* SiH2I* on Si-terminated NbSi2(10-12) precovered by CH3O* at 7.8 nm⁻², 1.53 nm² cell: RPBE//rev-vdW-DF2 (remark: the same calculation in rev-vdW-DF2 missed its lab check on clean surfaces; the surface itself rearranges; the layer rearranges into a higher form than its reference, and a lower one may exist; an adsorbed state may be short-lived; a bond is so stretched that an adsorbate may be little more than its pieces; the clean surface was searched harder than the layer) shift in adsorption energy vs. the clean surface (positive if weaker) 2.22 eV
* Co(iPr-dad)2 adsorbed on Co/Si-terminated CoSi(100) precovered with 15.4 Si per nm², 1.56 nm² cell, iPr-dad: 1,4-diisopropyl-1,4-diazabutadiene: optB88-vdW//rev-vdW-DF2 (remark: the same calculation in rev-vdW-DF2 missed its lab check on clean surfaces; the surface itself rearranges; an adsorbed state may be short-lived; the layer is metastable; it binds differently on the clean surface) shift in adsorption energy vs. the clean surface (positive if weaker) -0.53 eV
* HCOOH adsorbed on (111)-oriented iridium after prior adsorption of 1.9 C₅H₅ groups per nm², 1.61 nm² cell: rev-vdW-DF2 (remark: this method missed its lab check on clean surfaces; the layer has a lower arrangement that the search missed; the clean surface's cell may differ in width) shift in adsorption energy vs. the clean surface (positive if weaker) 0.14 eV
* MoO2(acac)2 adsorbed on Mo(110) precovered with 9.1 NH per nm², 1.75 nm² cell, acac: acetylacetonate: optB88-vdW//rev-vdW-DF2 (remark: the same calculation in rev-vdW-DF2 missed its lab check on clean surfaces; the layer rearranges into a higher form than its reference, and a lower one may exist; an adsorbed state may be short-lived; the layer has a lower arrangement that the search missed) shift in adsorption energy vs. the clean surface (positive if weaker) 1.19 eV
* SiH3SiH2SiH2 adsorbed on Si-terminated CoSi2(111) precovered with 9.0 Cl per nm², 1.12 nm² cell: RPBE//rev-vdW-DF2 (remark: the same calculation in rev-vdW-DF2 missed its lab check on clean surfaces; the surface itself rearranges; the layer rearranges into a higher form than its reference, and a lower one may exist; a pose with a barely broken bond is lower; an adsorbed state may be short-lived; may include a further rebuilding of the surface; the clean surface was searched harder than the layer) shift in adsorption energy vs. the clean surface (positive if weaker) 2.25 eV
* Rh(hfac)(CO)2 adsorbed on Rh(211) precovered with 5.6 CO per nm², 1.78 nm² cell, hfac: hexafluoroacetylacetonate: r²SCAN+rVV10//rev-vdW-DF2 (remark: the same calculation in rev-vdW-DF2 missed its lab check on clean surfaces; the slab's lower magnetic state isn't used; it binds differently on the clean surface) shift in adsorption energy vs. the clean surface (positive if weaker) 1.34 eV
* SiH3 adsorption on NiSi(111) terminated by both Ni and Si, bearing 1.9 preadsorbed ethylcyclopentadienyl ligands per nm², 1.54 nm² cell: r²SCAN+rVV10//rev-vdW-DF2 (remark: the same calculation in rev-vdW-DF2 missed its lab check on clean surfaces; the clean surface's cell may differ in width) shift in adsorption energy vs. the clean surface (positive if weaker) 0.02 eV
* H2 adsorbed on the Si-terminated Mo3Si(110) surface precovered with 14.8 Si atoms/nm², 1.35 nm² cell: rev-vdW-DF2 (remark: this method missed its lab check on clean surfaces; the layer has a lower arrangement that the search missed; it binds differently on the clean surface) shift in adsorption energy vs. the clean surface (positive if weaker) 0.30 eV